low-density amorphous InGaZnO₄ (5.53 g/cm³) containing one interstitial N₂ molecule, q = 0, N₂ molecule with no N–metal bonds; r²SCAN (remark: a learned potential made the glass); r(N–N): 1.094 Å; wavenumber of the highest harmonic normal mode of the defect in a frozen host: 2396 cm^-1; mean q_Bader of that N: -0.03 e
gaseous SnMe3(SiH3), name: trimethyl(silyl)tin; binary-encounter-Bethe (BEB) theory on Hartree-Fock orbitals with an ωB97M-V threshold (remark: not checked against measurements); peak total electron-impact ionisation cross-section: 17.4 Å²; electron energy at the ionization cross section maximum: 64 eV
neutral Br atom interacting with a neutral Ru atom in vacuum, lab energies for Ru on stationary Br, classical scattering off the repulsive wall of the lowest electronic state found; scalar-relativistic r2SCAN (remark: not checked against measurements); nuclear stopping cross section per target atom at a projectile energy of 226 eV: 509 eV Å²; nuclear stopping cross section per target atom at a projectile energy of 679 eV: 988 eV Å²; nuclear stopping cross section per target atom at a projectile energy of 2265 eV: 1790 eV Å²; nuclear stopping cross section per target atom at a projectile energy of 6795 eV: 2830 eV Å²
a-In–Ga–Zn–O with cation ratio In:Ga:Zn = 1:3:6, Zn atom (neighbours O at 1.90, 2.00, 2.02 and 2.04 Å; nearest metal Zn at 2.97 Å), quenched structure 1, no defects; r2SCAN ΔSCF (remark: not checked against measurements; a learned potential made the glass); core-electron binding energy shift ΔCEBE of Zn 2p from the Zn mean in the defect-free film: -0.07 eV
neutral B atom interacting with a neutral Sn atom in vacuum, most stable electronic state found, E = 0 for the dissociated atoms; scalar-relativistic ωB97M-V (remark: not checked against measurements); interaction energy ΔE_int at 0.4 Å: 993.8 eV; interaction energy ΔE_int at 0.45 Å: 737.2 eV; interaction energy ΔE_int at 0.5 Å: 556.9 eV; interaction energy ΔE_int at 0.6 Å: 320.7 eV; interaction energy ΔE_int at 0.7 Å: 188.3 eV; interaction energy ΔE_int at 0.8 Å: 114.5 eV
hcp Ru(0001) with 7.9 C atoms per nm², deposited at random and annealed, mean of 2 samples, 101 Å² surface cell; LAK + Boltzmann transport (remark: the same calculation in r2SCAN missed its lab check); degree of diffuse electron scattering, 1 - p (0 when purely specular): 0.802; surface-scattering contribution to the resistivity–thickness product per surface, thick-film limit: 5.75 μΩ cm nm
Rh (Fm3̄m), substrate-free layer, 1.76 nm thick, parallel to the (111) plane, thickness 8 ML, temperature 300 K, current direction [12̄1]; PBEsol on rescaled r2SCAN geometries (remark: not checked against measurements; the relaxation wasn't fully converged; functionals differ widely on its moments); ballistic conductance per unit width: 39.6 G₀/nm; specific ballistic conductance G_b/A: 1.76 ×10¹⁵ S/m²; ballistic conductance per unit area relative to bulk: 0.758; conductivity relative to bulk at the same constant relaxation time: 0.642
amorphous SiO₂ with 4.1×10¹⁴ OH/cm², reaction O-SiH(NMe2)2* → O-SiH(NMeCH2)* + HNMe2 (hydrogen transfer between ligands; following O-H* + SiH(NMe2)3 → O-SiH(NMe2)2* + HNMe2; the grafted Si is bonded to one O of the surface), surface cell area 1.45 nm²; transition-state theory on ωB97M-V//r2SCAN+rVV10 with a CCSD(T) cluster correction (remark: not checked against measurements; one patch of a glass that a learned potential made; the products lie above the transition state); log10(k/s⁻¹) at 100 °C: -21.7; log10(k/s⁻¹) at 200 °C: -14.3; log10(k/s⁻¹) at 300 °C: -9.5; log10(k/s⁻¹) at 400 °C: -6.1
Cu(hfac)(vtms) adsorbed on Cu(111), hfac: hexafluoroacetylacetonate, vtms: vinyltrimethylsilane, SiC5H12; r2SCAN+rVV10//rev-vdW-DF2 (remark: the same calculation in rev-vdW-DF2 missed its lab check); adsorption energy E_ads (negative = bound): -1.69 eV; formation energy (against Cu(s), CH4(g), SiH4(g), H2O(g), HF(g) and H2(g)): 12.34 eV
alpha-Si3N4 (P31c), vanadium (V, which isn't a vacancy) on Si's site, on the 6c site with 4 N neighbours at a mean 1.74 Å; DD-RSH-CAM (remark: less sure for a partly filled d or f shell; this method missed its lab check); (0/+) thermodynamic transition level above the valence band edge: 1.39 eV; (0/+) thermodynamic transition level below the conduction band edge: 5.86 eV; (-/0) thermodynamic transition level above the valence band edge: 2.88 eV; (-/0) thermodynamic transition level below the conduction band edge: 4.37 eV
Sc at the Al(111)/TiN(111) coincidence interface with Ti-terminated TiN, one solute per 0.90 nm² of interface, lattice-matched at 13:12 surface cells with a 16.1° twist, mismatch strain of -1.7% and -1.7% taken up by TiN; r²SCAN (remark: not checked against measurements; an idealized interface, with no sites tried inside the TiN; the fracture surfaces are metastable; the conductor would break within itself first); surface segregation energy E_seg^surf relative to substitution in bulk Al, solute on the TiN fracture surface (negative if bound): 0.97 eV
AlMe2Cl adsorbed on bare Ge(100), with buckled dimers (p(2×2)), coverage 0.78 per nm², reacted: split into AlCH3Cl (on Ge) and CH3 (on Ge), 1 Al-C bond opened; r2SCAN+rVV10 (remark: this method missed its lab check; counts from the monomer, though the vapour can be largely dimers; other products may be lower); adsorption energy with surface reaction, referenced to the gas-phase molecule (exothermic negative): -1.96 eV
HCO/ScSi(010) (Sc/Si-terminated, axis convention c < a < b); r2SCAN+rVV10//rev-vdW-DF2 (remark: the same calculation in rev-vdW-DF2 missed its lab check; the program warned about an electronic state); reaction energy to form it from the gases CH₄, H₂O and H₂: 0.82 eV
homolytic cleavage of the Sn–Br bond in gaseous SnBr; PBE0-D3(BJ)//ωB97X-D3(BJ) (remark: not checked against measurements; an atom's spin-orbit lowering may be too small); bond dissociation energy at 0 K: 3.40 eV
GaAs (F4̄3m), Sb substituting for As at the (110) antiphase boundary, laterally displaced from the ideal structure, net charge 0 e (e > 0); HSE06 on r2SCAN geometries (VASP) (remark: not checked against measurements; the reference site may not be converged); segregation energy at the site closest to the fault plane (negative = bound): -0.200 eV
single Nb atom on freestanding pristine graphene; r2SCAN+rVV10 (remark: not checked against measurements; assumes that the spin changes freely); E_b for penetration through the sheet, from the landing site: 6.82 eV
CaF2 (Fm-3m), S on F's site; DD-RSH-CAM; d_NN(S–Ca) at q = 0: 2.61 Å; S off-site displacement, q = 0: 0.01 Å; d_NN(S–Ca) at q = -1: 2.52 Å; S off-site displacement, q = -1: 0.00 Å
B₄C (Cm), arsenic at an interstitial site; HSE06 (remark: the guest may have taken a host atom's site); d_NN(As–B) at q = +3: 1.89 Å; d_NN(As–B) at q = +1: 1.87 Å
the reaction Al(N(CH3)2)2* + CuCl* → Al(N(CH3)2)2Cl* + Cu* on Al-terminated θ-CuAl2(001); harmonic transition-state theory on rev-vdW-DF2 (remark: this method missed its lab check on barriers; the barrier may be too low, as DFT didn't follow the whole path); lg(k_f/s⁻¹) at 200 °C, site-normalised, unit coverages: 7.4; lg(k_f/s⁻¹) at 300 °C, site-normalised, unit coverages: 8.5; lg(k_f/s⁻¹) at 400 °C, site-normalised, unit coverages: 9.3
BaMg2Pb2 (P4/nmm), r2SCAN structure; r2SCAN + Boltzmann transport with a constant mean free path (remark: not checked against measurements); transverse orbital magnetoresistance Δρ/ρ at Bλ = 100 T nm (averaged over three axes): 2.6 %; transverse orbital magnetoresistance Δρ/ρ at Bλ = 1000 T nm (averaged over three axes): 120 %; orbital Δρ_∥/ρ_0 averaged over three axes at Bℓ = 100 T·nm: 1.3 %; orbital Δρ_∥/ρ_0 averaged over three axes at Bℓ = 1000 T·nm: 22 %
amorphous HfO₂ with 6.7 OH per 100 Å² of surface, tetrakis(dimethylamido)hafnium adsorbed, at a gas pressure of 10 Pa, in a 1.19 nm² simulation cell; transition-state theory on HSE06-D3(BJ)//r2SCAN+rVV10 (remark: not checked against measurements; includes a rearrangement of the surface; one patch of a glass that a learned potential made); log10 θ_eq of the intact molecule at 250 °C, neglecting reactions: -0.4
RuSi (Pm3̄m), antisite mixing between the sublattices, chemical long-range order 0.75 on a scale from 0 for random to 1 for ordered; PBEsol (remark: the lattice partly rebuilt itself on relaxing; a cell changed shape, which a film might not allow; not fully relaxed); N(E_F): 0.34 states/(eV atom); total energy per atom referenced to the perfect lattice: 0.234 eV per atom
gas-phase reaction MoO2Br2 + Si(OH)2(OSiH3)2 → MoO2(OSi(OH)(OSiH3)2)Br + HBr, second reactant: a molecular model of a geminal silanol; surface modeled: silica; PW6B95-D3(BJ)//ωB97X-D3(BJ) (remark: not checked against measurements; another of the model's groups binds in the highest saddle, which may lie too low); singlet TS enthalpy relative to isolated reactants (T = 298 K): 25.4 kJ/mol
a-In–Ga–Zn–O with cation ratio In:Ga:Zn = 2:1:3, In atom (neighbours O at 2.08, 2.12, 2.18, 2.21, 2.27 and 2.29 Å; nearest metal Zn at 3.11 Å; 3.53 Å from the defect) at an O vacancy (charge +1; the missing O was bonded to 2 In and 2 Zn; nearest metals Zn at 2.0 Å, In at 2.1 Å, In at 2.4 Å, Zn at 2.8 Å and In at 3.4 Å); LAK on r2SCAN geometries (remark: not checked against measurements; a learned potential made the glass; it may ionize in a larger cell; the isotropic part lacks core polarization; this form is never the stable one in HSE06); isotropic hyperfine parameter a for In-115: 88.0 MHz; ¹¹⁵In hyperfine coupling tensor principal component (smallest in magnitude): 87.0 MHz; intermediate-magnitude principal value of the ¹¹⁵In hyperfine tensor: 88.0 MHz; ¹¹⁵In hyperfine interaction along the principal axis of strongest coupling: 89.0 MHz
a-In–Ga–Zn–O with cation ratio In:Ga:Zn = 2:1:1, In atom (bonded to 5 O at 2.02 to 2.27 Å), quenched structure 4, no defects; r²SCAN (remark: such values missed their lab check, which had only other elements; a learned potential made the glass); ¹¹⁵In quadrupole coupling C_Q (eQV_zz/h): -198 MHz; EFG tensor asymmetry: 0.84
an isolated pair of neutral Al atoms, lowest electronic state found, relative to the separate atoms; scalar-relativistic CCSD(T) (remark: not checked against measurements); interaction energy ΔE_int at 0.1 Å: 12490.2 eV; interaction energy ΔE_int at 0.125 Å: 8771.7 eV; interaction energy ΔE_int at 0.15 Å: 6475.4 eV; interaction energy ΔE_int at 0.2 Å: 3830.8 eV; interaction energy ΔE_int at 0.25 Å: 2414.3 eV; interaction energy ΔE_int at 0.3 Å: 1602.6 eV
CH₃C(N)NH adsorbed on the Al/Co termination of CoAl(110); r2SCAN+rVV10//rev-vdW-DF2 (remark: the same calculation in rev-vdW-DF2 missed its lab check; the slab's lower magnetic state isn't used); reaction energy to form it from the gases CH₄, NH₃ and H₂: 1.45 eV
pseudomorphic ruthenium on niobium (110); rev-vdW-DF2 (remark: the same calculation in r2SCAN+rVV10 missed its lab check on wetting); energy change per atom on transferring metal from its unstrained bulk to monolayer 1 (negative when it wets): 0.11 eV; ΔE per atom for adding monolayer 2 from unstrained bulk metal: 0.74 eV; ΔE per atom for adding monolayer 3 from unstrained bulk metal: 0.40 eV; Δγ = (E_ML/sub − E_sub − N E_bulk)/A: 0.24 J m-2; E_b per atom at 1 ML vs. free atoms (positive = bound): 7.05 eV; ΔE_bury per atom (first ML beneath one substrate layer): -0.12 eV
gas-phase reaction CH3N(CH3)CH2CHCH2 → CH3N(CH3)CHCHCH2 + H; ωB97M-V//PBE0-D3(BJ) (remark: not checked against measurements); ΔH_298K of reaction: 325.4 kJ/mol
a-In–Ga–Zn–O with cation ratio In:Ga:Zn = 3:2:1, O atom (bonded to 3 In and 1 Ga; 2.88 Å from the defect) at an O vacancy (charge +2; the missing O was bonded to 2 In and 2 Ga; nearest metals In at 2.2 Å, Ga at 2.2 Å, Ga at 2.3 Å, In at 2.4 Å and In at 3.0 Å); r²SCAN (remark: such values missed their lab check; a learned potential made the glass; includes a lasting rearrangement of the glass); ¹⁷O quadrupolar coupling constant C_Q: 2.09 MHz; EFG tensor asymmetry: 0.42
a-In–Ga–Zn–O with cation ratio In:Ga:Zn = 3:1:1, O atom (bonded to 2 In and 1 Ga; 2.71 Å from the defect) at interstitial H (charge -1; as H on metal; nearest metals In at 1.7 Å, In at 2.1 Å, In at 3.1 Å, In at 3.5 Å and Ga at 4.0 Å); r²SCAN (remark: not checked against measurements; a learned potential made the glass; usually not the lowest form at this charge; includes a lasting rearrangement of the glass; without the cell's charged background, about 0.2 eV higher per unit of positive charge; with the core hole its sign may differ); initial-state ΔBE(O 1s) vs. the O mean in the defect-free film: 0.28 eV; defect-induced initial-state shift in the O 1s binding energy of the same atom: 0.05 eV
a-GaZnO (Ga:Zn = 5:1), O atom (bonded to 2 Ga; 2.78 Å from the defect) at an O vacancy holding two H (charge +2; as one H on metal and a hydroxyl; the missing O was bonded to 3 Ga; nearest metals Ga at 1.8 Å, Ga at 1.9 Å, Ga at 2.2 Å, Ga at 3.4 Å and Ga at 3.7 Å); r²SCAN (remark: such values missed their lab check; a learned potential made the glass); ¹⁷O quadrupolar coupling constant C_Q: -5.43 MHz; EFG tensor asymmetry: 0.60